Simulation summary

HSE06 ΔSCF on r2SCAN geometries gives a Zn atom (neighbours O at 1.91, 1.93, 1.97 and 2.33 Å; nearest metal Zn at 2.84 Å; 2.9 Å from the defect) at interstitial H (charge +1; as a hydroxyl; nearest metals Zn at 2.6 Å, In at 2.7 Å, In at 2.7 Å, In at 2.9 Å and Zn at 2.9 Å) in amorphous In-Ga-Zn oxide (In:Ga:Zn = 5:1:6) (remark: not checked against measurements; a learned potential made the glass; without the cell's charged background, about 0.2 eV higher per unit of positive charge) a XPS chemical shift ΔE$_b$ of the Zn 2p level relative to its mean in the defect-free film of 0.16 eV.
DD-PBE0 + transition-state theory with r2SCAN prefactors gives H_i defect in amorphous In-Ga oxide, cation ratio In:Ga = 3:1 (180-atom supercell, sample 1) (remark: a learned potential made the glass; the activation energy is too high, to judge by measurements) a log10(D [cm²/s]) (q = +1, T = 100 °C) of -18.0, a log10(D [cm²/s]) (q = +1, T = 200 °C) of -14.5, a log10(D [cm²/s]) (q = +1, T = 300 °C) of -12.2 and a log10(D [cm²/s]) (q = +1, T = 400 °C) of -10.6.
RPBE//r2SCAN+rVV10 predicts that the reaction Br* + H* → HBr(g) (recombinative desorption) at two neighbouring rebonded atoms at a step's foot (Ge-Br and Ge-H) on otherwise clean Si(001)-2×1 with rebonded SB steps (4.73 nm² cell) (remark: r2SCAN+rVV10 missed its lab check on barriers; a structure isn't fully relaxed; no saddle was found; the steps were kept buckled, though a level form with spins is lower in some methods) has an activation energy of 1.63 eV.
ωB97M-V//r2SCAN+rVV10 predicts that the etch step *Ga + *OH + HF(g) + H2O(g) → *Ga-F + H2O(g) + H2O(g) (HF turning OH into H2O, with H2O as the proton's relay, with its F going to Ga) on amorphous InGaZnO$_4$ (6.9 OH/nm²) (surface unit cell of 1.16 nm²) (remark: not checked against measurements; no saddle was found; one patch of a glass that a learned potential made; the barrier from the intact adsorbed state is unknown; the surface is metastable, as it has a lower form) has an overall activation energy with desorption included, taken as the largest climb from any state to a later one of 1.34 eV.
scalar-relativistic r2SCAN gives a free pair of neutral boron and cadmium atoms (lowest-energy state found, μ > 0 for Cd(δ+) polarity) a dipole moment at a separation of 0.9 Å of 0.36 D, a dipole moment at a separation of 1 Å of 0.60 D, a dipole moment at a separation of 1.1 Å of 0.84 D, a dipole moment at a separation of 1.2 Å of 1.09 D, a dipole moment at a separation of 1.3 Å of 1.35 D and a dipole moment at a separation of 1.4 Å of 1.62 D.
r2SCAN meta-GGA predicts that HfO$_2$ (polar orthorhombic, Pca2_1) with Zr on 25% of cation sites, dopants filling adjacent cation planes in turn, the planes perpendicular to the orthorhombic c axis of the polar phase (zero stress, Hf$_{24}$Zr$_8$O$_{64}$ supercell, homogeneous switching with the polar and spacer layers exchanging roles) (remark: not checked against measurements; another path to the same state is lower) has a ferroelectric switching barrier of 65.7 meV per formula unit.
transition-state theory on r2SCAN+rVV10 gives the reaction HfCp(NMe2)3 → Hf(C5H5)(NMe2)2* + NMe2* (HfCp(NMe2)3 = (cyclopentadienyl)tris(dimethylamido)hafnium) at a full inhibitor layer of HCOOH (bound by HCOOH → CHO2* + ½ H2; 6.7 per nm²) on bare copper(111) (10 Pa gas pressure, 1.48 nm² cell) (remark: not checked against measurements; a lower path may exist; a surface atom is drawn up, over an unknown barrier; from a constrained structure, not a true saddle; the final products' energy is unknown; the inhibitors move aside, over an unknown barrier; with estimated vibrations) a log10 of the site-normalized net reaction rate in s⁻¹ at 150 °C, with competing channels neglected of -22.6, a log10 of the site-normalized net reaction rate in s⁻¹ at 250 °C, with competing channels neglected of -19.3 and a log10 of the site-normalized net reaction rate in s⁻¹ at 350 °C, with competing channels neglected of -17.1.
r2SCAN+rVV10 predicts that one Pd adatom on unsupported graphene with a hexagonal hexavacancy, one whole carbon ring taken out (remark: not checked against measurements; the atom falls into the opening, which then holds it; leaving the opening costs more) has an energy barrier for passing through the monolayer from the landing site of 0.00 eV.
HSE06 hybrid DFT predicts that N on O's site in amorphous In-Ga oxide (In:Ga = 2:1) (at an O site originally bonded to Ga at 1.85 Å, In at 2.17 Å, In at 2.18 Å, Ga at 2.23 Å, Fermi level at the conduction band minimum, against ½N2 and ½O2) (remark: a learned potential made the glass; not checked against measurements, and a related check on crystals missed; one site in one model) has an E^f (q = +1) of 5.19 eV and an E^f (q = -1) of 3.95 eV.
scalar-relativistic MP2 predicts that a free pair of neutral helium and rubidium atoms (lowest-energy electronic solution found, vs. two non-interacting atoms) (remark: not checked against measurements) has an interatomic potential at 1.3 Å of 9.744 eV, an interatomic potential at 1.4 Å of 6.959 eV, an interatomic potential at 1.5 Å of 4.943 eV, an interatomic potential at 1.6 Å of 3.498 eV, an interatomic potential at 1.8 Å of 1.752 eV and an interatomic potential at 2 Å of 0.899 eV.
scalar-relativistic MP2 gives a single gas-phase pair of neutral Kr atoms (lowest-energy electronic solution found, vs. two non-interacting atoms) (remark: the same calculation in r2SCAN missed its lab check on noble gases' repulsion below 80 eV) an interatomic potential at 1.2 Å of 90.08 eV, an interatomic potential at 1.3 Å of 64.28 eV, an interatomic potential at 1.4 Å of 47.33 eV, an interatomic potential at 1.5 Å of 35.89 eV, an interatomic potential at 1.6 Å of 27.37 eV and an interatomic potential at 1.8 Å of 15.40 eV.
rev-vdW-DF2 predicts that an ordered monolayer of the amine C4H11N (R-NH2 → RNH2*, R = butyl) on clean monoclinic ZrO$_2$($\bar{1}$11) (2.25 molecules per square nanometre, with 1 in the computational cell) (remark: this kind of calculation missed its lab check; such tilts were far too large) has an angle between the chain axis and the surface normal of 74 deg.
DD-r2SCAN predicts that the fluorine-magnesium pair ($\mathrm{F_{O}}$–$\mathrm{Mg_{Ga}}$) in beta-Ga$_2$O$_3$ (lowest formation energy configuration for each q) (remark: the supercell may bias an open shell's anisotropy; not checked against measurements) has a lowest principal value of the force dipole tensor at defect charge q = +1, Fermi level at the top of the valence band (positive when it dilates the crystal) of 3.9 eV, a middle of the three eigenvalues of the elastic dipole P, charge state q = +1, Fermi level pinned at the VBM, P > 0 for expansion of 6.3 eV and a maximum principal elastic dipole, charge +1, E$_F$ − E$_{VBM}$ = 0 (positive for expansion) of 7.9 eV.
ωB97M-V without VV10//ωB97X-D3(BJ) gives gaseous GeF4(NCMe) (name: (acetonitrile)tetrafluorogermanium) a molecular dipole moment of 8.52 D.
LAK predicts that Si substituting for Hf in a Ti$_3$AlC(001)/monoclinic HfO$_2$(001)/Ti$_3$AlC(001) stack (at interface 1, 2.9 Å from the electrode's outer plane, bonded to 6 O, 7.5×10¹³ per cm²) (remark: one site in one model; another form of the defect shifts it differently; only its sign was checked against measurements) has a change in electron barrier height, ΔΦ$_B$,n (positive = higher EWF) of 0.05 eV.
ωB97M-V//ωB97X-D3(BJ) predicts that gaseous Zr(SiMe3)Cl3 (name: trichloro(trimethylsilyl)zirconium) has an rms radius of the hole orbital for vertical ionization of 1.9 Å.
transition-state theory on RPBE//r2SCAN+rVV10 gives the etch step (*O)2Si(CH3)2 + HF(g) + H2O(g) → (*O)2SiF(CH3) + CH4(g) + H2O(g) (HF replacing CH3, with H2O as the proton's relay) on a-SiO$_2$ with Si-CH$_3$ species at an areal density of 4.1 nm⁻² (Si site with initial bond lengths Si-O 1.64, 1.65 Å and Si-C 1.84, 1.85 Å, breaking the 1.85 Å bond, 1.45 nm² cell) (remark: r2SCAN+rVV10 missed its lab check on barriers; may include the release of crowding strain; one patch of a glass that a learned potential made; one site of one small amorphous model) a log10 of the rate constant in s⁻¹ for reaction from the adsorbed state at 25 °C of -29.5, a log10 of the rate constant in s⁻¹ for reaction from the adsorbed state at 250 °C of -12.4 and a log10 of the rate constant in s⁻¹ for reaction from the adsorbed state at 600 °C of -3.3.
binary-encounter-Bethe (BEB) theory on Hartree-Fock orbitals with an ωB97M-V threshold predicts that gaseous ZrI3 (name: zirconium triiodide) (remark: not checked against measurements; Hartree-Fock's electronic state may differ from DFT's) has a total electron ionization cross section at 8 eV of 0.0459 Å², a total electron ionization cross section at 10 eV of 0.305 Å², a total electron ionization cross section at 12 eV of 1.85 Å², a total electron ionization cross section at 15 eV of 6.02 Å², a total electron ionization cross section at 20 eV of 11.2 Å² and a total electron ionization cross section at 30 eV of 16.7 Å².
ωB97M-V//ωB97X-D3(BJ) predicts that the gas-phase ion-pair formation e⁻ + AlCl(NH2)2 → AlCl(NH2)⁺ + NH2⁻ + e⁻ (remark: not checked against measurements) has a thermochemical threshold at 0 K of 11.15 eV.
scalar-relativistic ωB97M-V gives a free pair of neutral palladium and iodine atoms (lowest-energy electronic solution found, vs. two non-interacting atoms) (remark: not checked against measurements) an interatomic potential at 0.35 Å of 9094.6 eV, an interatomic potential at 0.4 Å of 6301.8 eV, an interatomic potential at 0.45 Å of 4568.3 eV, an interatomic potential at 0.5 Å of 3398.5 eV, an interatomic potential at 0.6 Å of 1932.5 eV and an interatomic potential at 0.7 Å of 1117.8 eV.
rev-vdW-DF2 gives the band of the O-H stretch of hydrogen-bonded OH2 bonded to Ga (the 2nd highest in wavenumber of 5 such; one mode per cell) on GaN(0001), with OH on three in four of the top Ga atoms and H2O on the rest (1.0 nm² cell) (remark: the slab has an unscreened polarization field) a ⟨d⟩ of the stretching bonds of 1.021 Å.
r2SCAN+rVV10 predicts that a shorted capacitor of tetragonal (P4mm) KNbO3 (001) between RuO2-ended SrRuO3(001) electrodes (17 cation planes thick, ending in KO, cubic perovskite SrRuO3 strained to fit the film, abrupt single-domain model) (remark: not checked against measurements; sensitive to spin) has a normal component of the electric field within the film (negative if directed against the polarisation) of -2.7 MV/cm.
r2SCAN meta-GGA gives SiGe (F-43m) at a substitutional Al doping level of 3.7×10²⁰ cm⁻³ (Ge-site dopant fraction x = 1.56%) (ordered-alloy model without spin-orbit coupling, periodic arrangement of neutral dopant atoms, undoped bulk r2SCAN cell dimensions) (remark: the same calculation in HSE06 missed its lab check) a free-hole optical mass m$_{opt}$ of 0.305 mₑ and a ħω_p of 1.29 eV.
r2SCAN on r2SCAN+rVV10 geometries predicts that an N atom (bonded to 2 N) of intact adsorbed benzotriazole on clean Si(100)-p(2×2) surface with asymmetric dimers (areal coverage of 0.85 per square nanometer) has a ground-state partial charge on N from Bader analysis of -0.02 e.